With GGA-PBEsol, we obtain for ordered ScSi₀.₅Ge₀.₅ (space group No. 38) (+2.25% shear, axes [010] and [001]) (remark: without LO-TO splitting) a highest zone-center phonon of 341 cm-1.

With GGA-PBEsol, we obtain for BaSn₂O₃ (space group No. 15) (+2.25% shear, axes [001] and [010]) an energy relative to the unstrained cell of 0.592 meV/atom and a shear stress of 0.431 GPa.